Relaxed structures from a DFT study of SiH2I2 adsorbed on Si-terminated tetragonal MoSi2(112) precovered with 4.0 N(CH3)2 per nm²

They can include metastable forms and reference structures, such as a clean host or a free molecule. Learned potentials proposed many of the starting structures, and made any amorphous part.

A slab (C10H32I2Mo24N5Si61), relaxed in rev-vdW-DF2 with the first 48 atoms held:
134
Lattice="12.8556 0 0 -3.222 9.6417 0 0 0 30" pbc="T T F"
Si 3.178 3.18 6
Si 9.606 3.18 6
Si -0.039 6.394 6
Si 6.389 6.394 6
Si 3.172 9.608 6
Si 9.6 9.608 6
Si 5.609 2.397 6.673
Si 12.036 2.397 6.673
Si 2.392 5.611 6.673
Si 8.82 5.611 6.673
Si -0.825 8.825 6.673
Si 5.603 8.825 6.673
Mo 1.581 1.583 7.321
Mo 8.009 1.583 7.321
Mo 4.793 4.797 7.321
Mo 11.22 4.797 7.321
Mo 1.576 8.011 7.321
Mo 8.004 8.011 7.321
Si 3.982 0.769 7.968
Si 10.41 0.769 7.968
Si 0.765 3.983 7.968
Si 7.193 3.983 7.968
Si 3.977 7.197 7.968
Si 10.404 7.197 7.968
Si 3.196 3.199 8.641
Si 9.624 3.199 8.641
Si -0.02 6.413 8.641
Si 6.407 6.413 8.641
Si 3.191 9.627 8.641
Si 9.619 9.627 8.641
Mo 5.597 2.385 9.289
Mo 12.024 2.385 9.289
Mo 2.38 5.599 9.289
Mo 8.808 5.599 9.289
Mo -0.836 8.813 9.289
Mo 5.591 8.813 9.289
Si 1.57 1.571 9.937
Si 7.997 1.571 9.937
Si 4.781 4.785 9.937
Si 11.209 4.785 9.937
Si 1.564 7.999 9.937
Si 7.992 7.999 9.937
Si 4 0.787 10.609
Si 10.428 0.787 10.609
Si 0.784 4.001 10.609
Si 7.212 4.001 10.609
Si 3.995 7.215 10.609
Si 10.423 7.215 10.609
Mo 9.623 9.623 11.242
Mo 3.199 3.193 11.255
Mo 9.624 3.198 11.254
Mo -0.023 6.41 11.253
Mo 6.411 6.408 11.251
Mo 3.186 9.632 11.256
Si -0.815 8.833 11.848
Si 5.607 2.408 11.879
Si 12.032 2.408 11.876
Si 2.395 5.623 11.871
Si 8.828 5.612 11.866
Si 5.61 8.832 11.872
Si 1.582 1.583 12.724
Si 8.024 1.577 12.742
Si 1.588 7.989 12.749
Si 8.001 7.989 12.743
Si 4.8 4.78 12.766
Si 11.216 4.779 12.773
Mo 10.441 0.781 13.121
Mo 0.801 4.008 13.13
Mo 7.235 4.013 13.148
Mo 4.01 7.221 13.127
Mo 10.439 7.227 13.147
Mo 4.01 0.8 13.16
Si 3.186 3.143 13.846
Si 6.397 6.351 13.832
Si 3.215 9.565 13.829
Si 9.594 9.566 13.806
Si 9.632 3.109 13.853
Si -0.019 6.319 13.851
Si -0.674 8.753 14.295
Si -0.522 2.248 14.484
Si 5.88 2.281 14.496
Si 2.61 5.54 14.47
Si 8.964 5.571 14.484
Si 5.865 8.708 14.498
N -0.512 2.163 16.235
N 5.668 2.29 16.239
N 9.022 5.601 16.223
N 2.449 5.68 16.201
N 5.832 8.752 16.244
H 8.868 1.21 16.253
H 5.434 4.388 16.268
H 10.301 7.267 16.272
H 3.291 7.61 16.259
H 11.477 4.072 16.411
H 5.67 0.2 16.512
H 1.453 3.833 16.474
H 7.83 3.882 16.483
H 0.634 0.429 16.617
H 5.913 6.67 16.551
H 11.726 0.153 16.703
C 2.581 6.985 16.82
H 1.603 7.515 16.843
C 12.532 0.887 16.916
H 4.041 3.48 16.912
C 5.148 3.503 16.856
C 8.89 0.366 16.959
H 4.133 0.999 16.954
C 5.241 1.108 16.959
C 11.557 3.132 16.98
C 1.589 4.803 16.973
C 9.8 6.576 16.965
C 8.311 4.67 17.079
H 0.585 5.256 17.112
C 5.965 7.608 17.123
H 10.529 2.772 17.174
H 7.943 0.371 17.533
H 10.568 6.078 17.588
H 9.157 7.168 17.646
H 9.715 0.531 17.676
H 7.534 5.187 17.673
H 6.934 7.628 17.661
H -0.706 8.586 17.724
H 9.006 4.192 17.795
H 5.538 3.615 17.885
H 2.934 6.884 17.863
H 5.163 7.593 17.884
H -0.285 1.052 18.005
H 5.575 1.169 18.012
H -0.825 3.356 17.954
H 2.018 4.63 17.979
Si -0.126 8.722 19.089
H 1.356 8.773 19.078
I 2.292 1.178 20.083
I -0.776 6.757 20.413

A slab (C10H32I2Mo24N5Si61), relaxed in rev-vdW-DF2 with the first 48 atoms held:
134
Lattice="12.8556 0 0 -3.222 9.6417 0 0 0 30" pbc="T T F"
Si 3.178 3.18 6
Si 9.606 3.18 6
Si -0.039 6.394 6
Si 6.389 6.394 6
Si 3.172 9.608 6
Si 9.6 9.608 6
Si 5.609 2.397 6.673
Si 12.036 2.397 6.673
Si 2.392 5.611 6.673
Si 8.82 5.611 6.673
Si -0.825 8.825 6.673
Si 5.603 8.825 6.673
Mo 1.581 1.583 7.321
Mo 8.009 1.583 7.321
Mo 4.793 4.797 7.321
Mo 11.22 4.797 7.321
Mo 1.576 8.011 7.321
Mo 8.004 8.011 7.321
Si 3.982 0.769 7.968
Si 10.41 0.769 7.968
Si 0.765 3.983 7.968
Si 7.193 3.983 7.968
Si 3.977 7.197 7.968
Si 10.404 7.197 7.968
Si 3.196 3.199 8.641
Si 9.624 3.199 8.641
Si -0.02 6.413 8.641
Si 6.407 6.413 8.641
Si 3.191 9.627 8.641
Si 9.619 9.627 8.641
Mo 5.597 2.385 9.289
Mo 12.024 2.385 9.289
Mo 2.38 5.599 9.289
Mo 8.808 5.599 9.289
Mo -0.836 8.813 9.289
Mo 5.591 8.813 9.289
Si 1.57 1.571 9.937
Si 7.997 1.571 9.937
Si 4.781 4.785 9.937
Si 11.209 4.785 9.937
Si 1.564 7.999 9.937
Si 7.992 7.999 9.937
Si 4 0.787 10.609
Si 10.428 0.787 10.609
Si 0.784 4.001 10.609
Si 7.212 4.001 10.609
Si 3.995 7.215 10.609
Si 10.423 7.215 10.609
Mo 9.615 3.2 11.246
Mo 3.19 9.632 11.249
Mo 9.616 9.626 11.242
Mo 3.195 3.199 11.256
Mo -0.02 6.417 11.258
Mo 6.411 6.406 11.26
Si 5.615 2.407 11.844
Si 12.045 2.406 11.861
Si 2.398 5.613 11.874
Si 8.833 5.612 11.868
Si -0.819 8.828 11.864
Si 5.616 8.82 11.879
Si 8.014 1.593 12.703
Si 4.777 4.816 12.749
Si 1.562 1.575 12.767
Si 11.194 4.785 12.787
Si 1.565 8.014 12.752
Si 7.989 8.012 12.759
Mo 10.441 0.808 13.132
Mo 0.779 4.005 13.127
Mo 3.998 7.227 13.126
Mo 10.434 7.235 13.14
Mo 4.015 0.802 13.15
Mo 7.228 4.014 13.16
Si 3.107 3.224 13.847
Si 9.577 3.175 13.838
Si -0.089 6.393 13.84
Si 3.151 9.611 13.816
Si 9.543 9.611 13.82
Si 6.346 6.425 13.856
Si 5.545 2.534 14.285
Si -0.827 2.52 14.482
Si 8.781 5.797 14.479
Si 2.256 5.855 14.486
Si -0.914 9.032 14.485
Si 5.489 9.119 14.488
N -0.782 2.463 16.219
H 4.265 4.926 16.197
N 8.852 5.589 16.215
N 2.362 5.832 16.238
N 5.437 8.997 16.242
N -0.929 9.142 16.224
H 4.172 0.446 16.303
H 0.939 3.664 16.326
H -1.951 6.069 16.29
H 7.481 8.473 16.337
H 10.302 1.339 16.427
H 6.861 4.928 16.447
H 10.024 8.262 16.479
H 0.565 6.884 16.57
H 3.738 7.752 16.625
H 3.421 9.509 16.638
H 8.089 3.736 16.927
H 10.506 4.442 16.892
C 7.846 4.823 16.924
C 3.452 5.147 16.906
C 10.158 5.492 16.855
H 6.373 7.198 16.904
C 6.543 8.294 16.883
C 4.16 8.736 16.902
C 3.317 0.221 16.958
C 11.112 1.759 17.04
C 0.27 3.094 16.988
C 1.383 6.414 17.137
C -2.056 8.777 17.064
H 2.93 1.181 17.356
H 3.118 4.185 17.352
H 0.717 0.034 17.526
H 0.872 2.344 17.538
H 11.586 0.934 17.605
H -0.159 3.784 17.741
H 3.872 5.765 17.723
H 10.665 2.449 17.785
H 0.948 5.657 17.816
H 1.847 7.196 17.77
H 0.456 9.268 17.818
H 8.361 1.458 17.929
H 10.113 5.88 17.89
H -1.735 8.108 17.885
H 6.668 8.638 17.926
H 7.769 5.167 17.972
H 4.297 8.762 17.997
I 5.519 2.549 19.035
Si 7.904 1.989 19.237
H 8.638 3.21 19.657
I 8.3 0.268 20.949

A slab (C10H32I2Mo24N5Si61), relaxed in rev-vdW-DF2 with the first 48 atoms held:
134
Lattice="12.8556 0 0 -3.222 9.6417 0 0 0 30" pbc="T T F"
Si 3.178 3.18 6
Si 9.606 3.18 6
Si -0.039 6.394 6
Si 6.389 6.394 6
Si 3.172 9.608 6
Si 9.6 9.608 6
Si 5.609 2.397 6.673
Si 12.036 2.397 6.673
Si 2.392 5.611 6.673
Si 8.82 5.611 6.673
Si -0.825 8.825 6.673
Si 5.603 8.825 6.673
Mo 1.581 1.583 7.321
Mo 8.009 1.583 7.321
Mo 4.793 4.797 7.321
Mo 11.22 4.797 7.321
Mo 1.576 8.011 7.321
Mo 8.004 8.011 7.321
Si 3.982 0.769 7.968
Si 10.41 0.769 7.968
Si 0.765 3.983 7.968
Si 7.193 3.983 7.968
Si 3.977 7.197 7.968
Si 10.404 7.197 7.968
Si 3.196 3.199 8.641
Si 9.624 3.199 8.641
Si -0.02 6.413 8.641
Si 6.407 6.413 8.641
Si 3.191 9.627 8.641
Si 9.619 9.627 8.641
Mo 5.597 2.385 9.289
Mo 12.024 2.385 9.289
Mo 2.38 5.599 9.289
Mo 8.808 5.599 9.289
Mo -0.836 8.813 9.289
Mo 5.591 8.813 9.289
Si 1.57 1.571 9.937
Si 7.997 1.571 9.937
Si 4.781 4.785 9.937
Si 11.209 4.785 9.937
Si 1.564 7.999 9.937
Si 7.992 7.999 9.937
Si 4 0.787 10.609
Si 10.428 0.787 10.609
Si 0.784 4.001 10.609
Si 7.212 4.001 10.609
Si 3.995 7.215 10.609
Si 10.423 7.215 10.609
Mo 9.624 3.192 11.248
Mo 6.401 6.412 11.238
Mo 3.192 9.624 11.247
Mo 3.198 3.198 11.252
Mo -0.019 6.413 11.258
Mo 9.615 9.629 11.264
Si 5.617 8.831 11.842
Si 5.62 2.393 11.863
Si 12.035 2.411 11.871
Si 2.39 5.617 11.862
Si 8.834 5.619 11.862
Si -0.823 8.832 11.877
Si 4.785 4.79 12.736
Si 1.575 8.002 12.747
Si 1.589 1.577 12.761
Si 7.988 1.586 12.751
Si 11.21 4.783 12.798
Si 8.003 8.005 12.757
Mo 4.017 0.794 13.134
Mo 0.807 4.014 13.148
Mo 7.222 4.024 13.121
Mo 4.007 7.222 13.145
Mo 10.422 7.215 13.135
Mo 10.44 0.805 13.158
Si 3.186 3.147 13.834
Si 9.577 3.173 13.835
Si -0.044 6.371 13.836
Si 6.369 6.382 13.808
Si 3.128 9.603 13.846
Si 9.633 9.589 13.848
Si 5.602 8.9 14.291
Si -0.677 2.392 14.488
Si 5.63 2.544 14.462
Si 2.537 5.577 14.485
Si 8.788 5.733 14.485
Si -0.648 8.748 14.507
N 5.785 2.367 16.197
N 11.948 2.446 16.226
H 7.872 2.702 16.159
N 2.65 5.527 16.222
N 8.616 5.867 16.215
H -0.715 4.55 16.265
H 3.838 7.262 16.33
N -0.663 8.772 16.264
H 1.446 0.927 16.366
H 1.558 3.733 16.437
H 6.775 4.834 16.359
H 10.344 7.053 16.369
H 11.502 0.396 16.473
H 3.785 1.814 16.513
H 0.582 7.083 16.484
H 7.387 1.099 16.787
C 7.113 2.177 16.759
C -1.199 3.741 16.832
H 10.564 3.94 16.841
C 11.276 1.369 16.933
H 10.172 1.495 16.923
C 1.803 0.113 17.017
H 4.973 0.575 17.002
C 4.774 1.668 16.965
C 2.121 4.455 17.046
C 7.428 5.487 16.955
C 3.467 6.457 16.98
C 9.503 6.713 16.989
C 0.032 7.813 17.097
H 6.842 6.388 17.237
H 4.338 5.941 17.432
H 8.966 7.608 17.367
H -2.305 9.301 17.503
H 2.943 3.919 17.559
H 2.422 0.561 17.817
H 7.154 2.569 17.791
H 1.445 4.855 17.827
H 2.885 6.913 17.805
H -0.667 7.257 17.755
H 0.768 8.32 17.754
H -0.837 3.77 17.876
H 7.697 4.959 17.889
H 9.9 6.17 17.87
H 11.603 1.345 17.988
H 4.749 2.048 18.003
I 5.902 8.641 19.04
H 6.671 0.964 19.851
I 9.253 2.873 20.315
Si 8.038 0.739 20.389
H 8.004 0.282 21.801

A slab (C10H32I2Mo24N5Si61), relaxed in rev-vdW-DF2 with the first 48 atoms held:
134
Lattice="12.8556 0 0 -3.222 9.6417 0 0 0 30" pbc="T T F"
Si 3.178 3.18 6
Si 9.606 3.18 6
Si -0.039 6.394 6
Si 6.389 6.394 6
Si 3.172 9.608 6
Si 9.6 9.608 6
Si 5.609 2.397 6.673
Si 12.036 2.397 6.673
Si 2.392 5.611 6.673
Si 8.82 5.611 6.673
Si -0.825 8.825 6.673
Si 5.603 8.825 6.673
Mo 1.581 1.583 7.321
Mo 8.009 1.583 7.321
Mo 4.793 4.797 7.321
Mo 11.22 4.797 7.321
Mo 1.576 8.011 7.321
Mo 8.004 8.011 7.321
Si 3.982 0.769 7.968
Si 10.41 0.769 7.968
Si 0.765 3.983 7.968
Si 7.193 3.983 7.968
Si 3.977 7.197 7.968
Si 10.404 7.197 7.968
Si 3.196 3.199 8.641
Si 9.624 3.199 8.641
Si -0.02 6.413 8.641
Si 6.407 6.413 8.641
Si 3.191 9.627 8.641
Si 9.619 9.627 8.641
Mo 5.597 2.385 9.289
Mo 12.024 2.385 9.289
Mo 2.38 5.599 9.289
Mo 8.808 5.599 9.289
Mo -0.836 8.813 9.289
Mo 5.591 8.813 9.289
Si 1.57 1.571 9.937
Si 7.997 1.571 9.937
Si 4.781 4.785 9.937
Si 11.209 4.785 9.937
Si 1.564 7.999 9.937
Si 7.992 7.999 9.937
Si 4 0.787 10.609
Si 10.428 0.787 10.609
Si 0.784 4.001 10.609
Si 7.212 4.001 10.609
Si 3.995 7.215 10.609
Si 10.423 7.215 10.609
Mo 9.624 3.193 11.248
Mo 6.401 6.412 11.237
Mo 3.191 9.624 11.248
Mo 3.197 3.199 11.253
Mo -0.019 6.412 11.258
Mo 9.615 9.63 11.265
Si 5.619 8.83 11.84
Si 5.62 2.393 11.865
Si 12.034 2.412 11.875
Si 2.389 5.616 11.862
Si 8.835 5.617 11.863
Si -0.823 8.832 11.877
Si 7.987 1.588 12.75
Si 4.786 4.79 12.734
Si 1.576 8.002 12.745
Si 1.59 1.577 12.757
Si 11.208 4.782 12.801
Si 8.003 8.006 12.754
Mo 4.016 0.794 13.134
Mo 7.223 4.025 13.121
Mo 4.008 7.222 13.143
Mo 10.422 7.217 13.135
Mo 10.438 0.803 13.154
Mo 0.808 4.013 13.153
Si 3.184 3.147 13.835
Si 9.575 3.173 13.833
Si -0.044 6.368 13.836
Si 6.366 6.386 13.805
Si 3.124 9.606 13.848
Si 9.633 9.588 13.85
Si 5.59 8.912 14.284
Si -0.67 2.371 14.495
Si 5.621 2.561 14.467
Si 2.539 5.587 14.484
Si 8.77 5.759 14.488
Si -0.631 8.736 14.506
N 5.765 2.395 16.203
N 11.914 2.419 16.238
H 7.856 2.683 16.188
N 2.649 5.534 16.218
N 8.608 5.902 16.216
H -0.844 4.531 16.256
H 3.936 7.195 16.336
N -0.645 8.76 16.261
H 1.482 0.925 16.361
H 1.467 3.798 16.413
H 6.751 4.901 16.374
H 10.362 7.049 16.359
H 11.547 0.354 16.499
H 3.741 1.939 16.524
H 0.593 7.066 16.488
H 10.421 3.863 16.716
H 7.332 1.08 16.786
H 10.129 1.393 16.806
C 7.083 2.164 16.774
C 11.519 3.708 16.796
C 11.233 1.324 16.912
C 1.834 0.11 17.012
H 4.869 0.644 17.013
C 4.723 1.745 16.975
C 2.026 4.511 17.037
C 7.436 5.512 16.979
C 3.493 6.431 16.99
C 9.536 6.699 16.993
C 0.046 7.8 17.099
H 6.887 6.408 17.333
H 9.027 7.587 17.422
H 4.312 5.871 17.482
H -2.277 9.306 17.505
H 2.793 3.953 17.609
H 2.463 0.552 17.808
H 7.122 2.531 17.816
H 1.326 4.961 17.768
H 9.951 6.116 17.839
H 2.909 6.938 17.782
H -0.654 7.251 17.761
H 0.784 8.307 17.754
H -1.062 3.773 17.865
H 7.727 4.926 17.872
H 11.471 1.337 17.992
H 4.718 2.129 18.011
H 0.843 2.432 18.628
Si 0.802 2.449 20.112
H -0.166 1.462 20.656
I 0.103 4.686 20.847
I 3.034 1.873 20.954

A slab (C10H32I2Mo24N5Si61), relaxed in rev-vdW-DF2 with the first 48 atoms held:
134
Lattice="12.8556 0 0 -3.222 9.6417 0 0 0 30" pbc="T T F"
Si 3.178 3.18 6
Si 9.606 3.18 6
Si -0.039 6.394 6
Si 6.389 6.394 6
Si 3.172 9.608 6
Si 9.6 9.608 6
Si 5.609 2.397 6.673
Si 12.036 2.397 6.673
Si 2.392 5.611 6.673
Si 8.82 5.611 6.673
Si -0.825 8.825 6.673
Si 5.603 8.825 6.673
Mo 1.581 1.583 7.321
Mo 8.009 1.583 7.321
Mo 4.793 4.797 7.321
Mo 11.22 4.797 7.321
Mo 1.576 8.011 7.321
Mo 8.004 8.011 7.321
Si 3.982 0.769 7.968
Si 10.41 0.769 7.968
Si 0.765 3.983 7.968
Si 7.193 3.983 7.968
Si 3.977 7.197 7.968
Si 10.404 7.197 7.968
Si 3.196 3.199 8.641
Si 9.624 3.199 8.641
Si -0.02 6.413 8.641
Si 6.407 6.413 8.641
Si 3.191 9.627 8.641
Si 9.619 9.627 8.641
Mo 5.597 2.385 9.289
Mo 12.024 2.385 9.289
Mo 2.38 5.599 9.289
Mo 8.808 5.599 9.289
Mo -0.836 8.813 9.289
Mo 5.591 8.813 9.289
Si 1.57 1.571 9.937
Si 7.997 1.571 9.937
Si 4.781 4.785 9.937
Si 11.209 4.785 9.937
Si 1.564 7.999 9.937
Si 7.992 7.999 9.937
Si 4 0.787 10.609
Si 10.428 0.787 10.609
Si 0.784 4.001 10.609
Si 7.212 4.001 10.609
Si 3.995 7.215 10.609
Si 10.423 7.215 10.609
Mo 9.624 3.193 11.249
Mo 6.401 6.412 11.236
Mo 3.192 9.624 11.248
Mo 3.198 3.198 11.252
Mo -0.019 6.413 11.258
Mo 9.615 9.629 11.264
Si 5.617 8.832 11.844
Si 5.621 2.394 11.863
Si 12.034 2.411 11.872
Si 2.39 5.617 11.862
Si 8.835 5.618 11.863
Si -0.822 8.832 11.877
Si 4.785 4.79 12.735
Si 1.576 8.003 12.748
Si 1.589 1.576 12.758
Si 7.988 1.587 12.753
Si 11.21 4.783 12.799
Si 8.004 8.005 12.754
Mo 4.018 0.795 13.135
Mo 0.807 4.013 13.148
Mo 7.222 4.026 13.12
Mo 4.007 7.222 13.146
Mo 10.422 7.215 13.135
Mo 10.441 0.804 13.158
Si 3.185 3.145 13.833
Si 9.576 3.174 13.836
Si -0.043 6.37 13.836
Si 6.368 6.385 13.804
Si 3.13 9.604 13.848
Si 9.634 9.588 13.847
Si 5.606 8.896 14.294
Si -0.67 2.385 14.488
Si 5.631 2.551 14.462
Si 2.543 5.57 14.484
Si 8.775 5.748 14.489
Si -0.645 8.745 14.508
N 5.79 2.379 16.197
N 11.958 2.421 16.227
H 7.845 2.877 16.198
N 2.663 5.508 16.219
N 8.599 5.895 16.216
H -0.692 4.522 16.297
H 3.819 7.262 16.334
N -0.657 8.768 16.264
H 11.513 0.369 16.447
H 1.443 0.917 16.37
H 1.597 3.698 16.429
H 6.701 4.968 16.363
H 10.378 7.003 16.373
H 3.827 1.703 16.5
H 0.601 7.086 16.482
H 7.482 1.217 16.746
C 7.123 2.271 16.767
C 11.286 1.335 16.921
H 10.182 1.464 16.909
C 4.822 1.604 16.949
C -1.182 3.708 16.852
H 10.582 3.914 16.864
C 1.809 0.107 17.02
H 5.083 0.523 16.957
C 2.166 4.415 17.038
C 7.389 5.586 16.958
C 3.473 6.441 16.98
C 9.524 6.697 16.993
C 0.048 7.813 17.096
H 6.862 6.519 17.244
H 4.359 5.936 17.414
H 9.027 7.613 17.374
H 3.007 3.88 17.52
H -2.292 9.29 17.513
H 2.43 0.561 17.815
H 7.124 2.612 17.817
H 1.505 4.794 17.84
H 2.889 6.869 17.818
H -0.646 7.254 17.757
H 0.781 8.326 17.751
H 5.879 8.986 17.846
H -0.819 3.72 17.897
H 7.627 5.044 17.892
H 9.897 6.135 17.872
H 11.612 1.3 17.976
H 4.781 1.956 17.997
H 3.675 9.118 18.943
Si 5.148 9.069 19.141
I 9.047 1.476 20.316
I 5.688 7.074 20.467
